formula; symmetry; case; theory; result; experimental value
Sc3Se; P1, triclinic; -; r2SCAN+SOC; density of states within about 0.4 eV of the Fermi level 1.092 states/eV per atom; -
Mg7Au2In; I4/mmm, tetragonal; -; GGA-PBEsol; density of states within about 0.4 eV of the Fermi level 0.376 states/eV per atom; -
Mo5Ge3C; P6_3/mcm, hexagonal; -; HSE; density of states within about 0.4 eV of the Fermi level 0.521 states/eV per atom; -
LaFeAl4; Pmma, orthorhombic; (001)-oriented surface, slab thickness = 6.9 Å; GGA-PBEsol; net magnetic moment 0.26 μB/atom; -
CrRu3; Pmmn, orthorhombic; (100)-oriented surface, slab thickness = 8.4 Å; GGA-PBEsol; work function 4.87 eV; -
ScCu2Al3; P6/mmm, hexagonal; neutral vacant Cu site (Va_Cu), 36 atoms per supercell, pure elements as reference; r²SCAN; formation energy 0.80 eV; -
L12 trinickel silicide; -; Re-for-Si substitution (Re_Si), with 25% rhenium; GGA-PBEsol; density of states within about 0.4 eV of the Fermi level 0.789 states/eV per atom; -
Ti2SbS; R3m, rhombohedral; -; v2-sregTM; density of states within about 0.4 eV of the Fermi level 0.709 states/eV per atom; -
SnSbTe3; P-1, triclinic; neutral Te-on-Sn antisite defect (Te_Sn), cell size N_atoms = 30; r2SCAN+rVV10; "mean outward shift of the defect site's first shell of neighbours -0.001 Å; largest shift of a host atom 0.040 Å"; -
Mg2YCu2Ge2; R-3m, rhombohedral; (11-20)-oriented surface, slab thickness = 8.4 Å; LDA; calculated band gap 0.00 eV; -
Al3As2Sb; Pm, monoclinic; neutral vacant As site (Va_As) (site 4 of 4), cell size N_atoms = 48; HSE; "calculated widest gap near the Fermi level 0.444 eV; calculated gap between filled and empty levels 0.444 eV; net spin moment of the cell 1 μB; largest spin moment on one atom 0.128 μB"; -
trititanium aluminide (Ti3Al); P6_3/mmc, hexagonal; (10-11)-oriented surface, slab thickness = 13.5 Å; HISS; calculated band gap 0.00 eV; bulk Ti3Al (P63/mmc): band gap 0 eV (metallic, no gap)